DFT results

With GGA-PBE, we obtain for BiPd (Cmc21) a formation energy of -0.3 eV per atom. With PET-OMat-S (machine-learned potential), we obtain for wurtzite MgS (P63mc) (+1.6% biaxial strain in the (0001) plane, other dimensions held) an energy relative to the unstrained cell of 4.526 meV/atom and a mean in-plane stress, positive in tension of 1.918 GPa. With LDA, we obtain for ZrGeO4 (I-4m2) a computed smallest direct gap of 3.550 eV. Calculations on Fe6PtNi5 (P4/mmm) (-0.8% uniaxial strain along [110]) with GGA-PBE yield a volume of 12 Å³ per atom. Calculations on NaLiNbO2 (P3m1) (at 10 GPa) with GGA-PBE yield a volume of 11 Å³ per atom. With GGA-PBEsol, we obtain for KLaTi2O6 (Amm2) (+0.5% biaxial strain in the (001) plane) a lowest optical phonon at the zone centre (negative if imaginary) of -34.77 cm⁻¹. With HSE, we obtain for a two-dimensional crystal of CdBr2 a computed smallest direct gap of 4.643 eV. Calculations on Pb3Zr2S7 (I4/mmm) with SevenNet-0 (machine-learned potential) yield a volume of 25 Å³ per atom. Calculations on MoCoSi (F-43m) (-3% biaxial strain in the (001) plane) with GGA-PBEsol yield a net magnetic moment of 0.2 μB per atom. Calculations on SnPbSSe (Pm) with rev-vdW-DF2 yield a volume of 27 Å³ per atom. With MACE-MPA-0 (machine-learned potential), we obtain for Bi2Pb2O7 (Fd-3m) a volume of 16 Å³ per atom. With HSE06@PBE, we obtain for SnSi7C8 (Pm) (-0.75% biaxial strain in the (001) plane) a computed band gap of 2.3 eV.